First-principles data

1. TiZrSr2O6 [Fm-3m, cubic]: HSE06 computed band gap 3.87 eV